* amorphous In-Ga-Zn oxide (In:Ga:Zn = 5:1:6), In atom (with a share of the trapped electrons; neighbours O at 2.07, 2.20 and 2.41 Å; H at 2.19 Å; nearest metal Zn at 2.61 Å; 2.18 Å from the defect) at an O vacancy holding one H (charge -1; as H on metal; the missing O was bonded to 1 In, 1 Ga and 1 Zn; nearest metals Ga at 1.6 Å, In at 2.2 Å, Zn at 2.9 Å, In at 3.3 Å and In at 3.5 Å): HSE06 ΔSCF on r²SCAN geometries (remark: not checked against measurements; a learned potential made the glass; it may ionize in a larger cell; metals trap two of the electrons, and in HSE06 such forms are almost never as stable as charge +1; without the cell's charged background, about 0.2 eV higher per unit of positive charge) In 3d chemical shift in binding energy, referenced to the average of all In sites in the defect-free film -0.49 eV
* reduced-density amorphous InGaZnO4 (ρ = 4.75 g cm⁻³), In atom (with a share of the trapped electrons; neighbours O at 2.17 and 2.22 Å; nearest metal Zn at 3.21 Å; 3.54 Å from the defect) at interstitial H (charge -1; as a hydroxyl; nearest metals Ga at 2.4 Å, Ga at 2.5 Å, Zn at 2.5 Å, Zn at 3.2 Å and In at 3.4 Å): r²SCAN ΔSCF (remark: not checked against measurements; a learned potential made the glass; metals trap two of the electrons, and in HSE06 such forms are almost never as stable as charge +1; includes a lasting rearrangement of the glass; without the cell's charged background, about 0.2 eV higher per unit of positive charge) In 3d chemical shift in binding energy, referenced to the average of all In sites in the defect-free film -0.57 eV
* amorphous In-Zn mixed oxide with a molar In-to-Zn ratio of 1:1, In atom (neighbours O at 2.12, 2.13, 2.15, 2.20 and 2.23 Å; nearest metal Zn at 3.11 Å; 3.04 Å from the defect) at interstitial H (charge +1; as a hydroxyl; nearest metals In at 2.6 Å, Zn at 2.6 Å, In at 2.7 Å, In at 2.9 Å and In at 3.0 Å): HSE06 ΔSCF on r²SCAN geometries (remark: not checked against measurements; a learned potential made the glass; includes a lasting rearrangement of the glass; without the cell's charged background, about 0.2 eV higher per unit of positive charge) In 3d chemical shift in binding energy, referenced to the average of all In sites in the defect-free film 0.11 eV
* amorphous In-Ga-Zn oxide (In:Ga:Zn = 2:1:1), In atom (neighbours O at 2.00, 2.03, 2.09 and 2.12 Å; nearest metal In at 3.16 Å; 2.61 Å from the defect) at an O vacancy (charge +2; the missing O was bonded to 3 In and 1 Zn; nearest metals In at 2.4 Å, Zn at 2.5 Å, In at 2.6 Å, In at 2.6 Å and In at 3.4 Å): HSE06 ΔSCF on r²SCAN geometries (remark: not checked against measurements; a learned potential made the glass; without the cell's charged background, about 0.2 eV higher per unit of positive charge) In 3d chemical shift in binding energy, referenced to the average of all In sites in the defect-free film 0.81 eV
* amorphous InGaZnO_x (In/Ga/Zn molar ratio 2/1/2), metal atom (of those within 4 Å) whose 1s level changes most at interstitial H (charge +1): LAK ΔSCF on r²SCAN geometries (remark: not checked against measurements; a learned potential made the glass; without the cell's charged background, about 0.2 eV higher per unit of positive charge; some sites include a lasting rearrangement of the glass) average In 3d binding energy shift for 6 sites occupied by In, with respect to the In average in the defect-free film 0.25 eV, lowest In 3d chemical shift from the mean indium binding energy in the defect-free film (6 sites where the atom is indium) -0.10 eV, XPS binding-energy shift of In 3d from the indium average in the defect-free film (highest value among 6 sites where the probed atom is In) 0.45 eV, ΔEB(In 3d) relative to the In average in the defect-free film (mean of the 3 sites coordinated to 5 O) 0.37 eV, ΔEB(In 3d) relative to the In average in the defect-free film (mean of the 3 sites coordinated to 6 O) 0.13 eV
* amorphous InGaZnO_x (In/Ga/Zn molar ratio 3/1/1), In atom (with a share of the trapped electrons; neighbours O at 2.14, 2.21 and 2.26 Å; nearest metal Ga at 3.13 Å; 1.3 Å from the defect) at an O vacancy (charge 0; the missing O was bonded to 2 In and 1 Zn; nearest metals In at 1.3 Å, In at 2.2 Å, Zn at 2.8 Å, Ga at 3.2 Å and In at 3.5 Å): r²SCAN ΔSCF (remark: not checked against measurements; a learned potential made the glass; includes a lasting rearrangement of the glass) In 3d chemical shift in binding energy, referenced to the average of all In sites in the defect-free film -0.19 eV
* amorphous form of In2O3, In atom (neighbours O at 2.11, 2.13, 2.16, 2.17 and 2.30 Å; H at 1.89 Å; nearest metal In at 3.16 Å; 1.89 Å from the defect) at interstitial H (charge -1; as H on metal; nearest metals In at 1.9 Å, In at 2.0 Å, In at 2.9 Å, In at 3.1 Å and In at 3.1 Å): r²SCAN ΔSCF (remark: not checked against measurements; a learned potential made the glass; usually not the lowest form at this charge; without the cell's charged background, about 0.2 eV higher per unit of positive charge) In 3d chemical shift in binding energy, referenced to the average of all In sites in the defect-free film -0.30 eV
* amorphous In-Ga-Zn oxide (In:Ga:Zn = 10:1:1), In atom (with a share of the trapped electrons; neighbours O at 2.13, 2.15, 2.18 and 2.59 Å; nearest metal In at 2.91 Å; 4.44 Å from the defect) at interstitial H (charge -1; as a hydroxyl; nearest metals Ga at 2.4 Å, In at 2.4 Å, Zn at 2.6 Å, In at 2.8 Å and In at 3.1 Å): r²SCAN ΔSCF (remark: not checked against measurements; a learned potential made the glass; metals trap two of the electrons, and in HSE06 such forms are almost never as stable as charge +1; includes a lasting rearrangement of the glass; without the cell's charged background, about 0.2 eV higher per unit of positive charge) In 3d chemical shift in binding energy, referenced to the average of all In sites in the defect-free film -0.20 eV
* a-SiO2-coated a-InGaZnO4, In atom (bonded to 4 O at 2.09 to 2.15 Å and 1 F at 2.10 Å; bonded to the added F; 0.8 Å into the amorphous InGaZnO4 from the interface) at an O vacancy with added 2 F (charge 0; 1.3 Å into the amorphous InGaZnO4 from the interface) in a stack: HSE06 ΔSCF (remark: atoms' shifts narrowly missed their lab check; one small model of the interface) In 3d CLS vs. mean BE inside defect-free a-InGaZnO4 1.38 eV
* amorphous InGaZnO_x (In/Ga/Zn molar ratio 1/1/2), In atom (with a share of the trapped electrons; neighbours O at 2.11, 2.23, 2.24, 2.32 and 2.32 Å; nearest metal In at 2.86 Å; 3.62 Å from the defect) at an O vacancy holding one H (charge -1; as H on metal; the missing O was bonded to 1 In and 2 Zn; nearest metals Zn at 1.9 Å, Zn at 2.3 Å, Zn at 2.9 Å, In at 2.9 Å and Zn at 3.3 Å): LAK ΔSCF on r²SCAN geometries (remark: not checked against measurements; a learned potential made the glass; it may ionize in a larger cell; metals trap two of the electrons, and in HSE06 such forms are almost never as stable as charge +1; includes a lasting rearrangement of the glass; without the cell's charged background, about 0.2 eV higher per unit of positive charge) In 3d chemical shift in binding energy, referenced to the average of all In sites in the defect-free film -0.59 eV
* amorphous InGaZnO_x (In/Ga/Zn molar ratio 2/1/3), In atom (neighbours O at 2.12, 2.17, 2.18, 2.19, 2.31, 2.31 and 2.52 Å; nearest metal Zn at 2.94 Å), defect-free, quenched sample 1: LAK ΔSCF on r²SCAN geometries (remark: not checked against measurements; a learned potential made the glass) In 3d chemical shift in binding energy, referenced to the average of all In sites in the defect-free film -0.23 eV
* amorphous InGaZnO_x (In/Ga/Zn molar ratio 1/3/2), In atom (neighbours O at 2.12, 2.15, 2.16, 2.24, 2.29 and 2.32 Å; nearest metal Ga at 3.02 Å; 2.46 Å from the defect) at interstitial H (charge +1; as a hydroxyl; nearest metals Zn at 2.4 Å, In at 2.5 Å, In at 2.8 Å, Ga at 2.9 Å and Zn at 2.9 Å): HSE06 ΔSCF on r²SCAN geometries (remark: not checked against measurements; a learned potential made the glass; without the cell's charged background, about 0.2 eV higher per unit of positive charge) In 3d chemical shift in binding energy, referenced to the average of all In sites in the defect-free film 0.29 eV